DFT results

ordered In₀.₇₅Ga₀.₁₂₅Al₀.₁₂₅As [Pm, No. 6] was studied in PBEsol, where its formation enthalpy equals -0.2 eV/atom.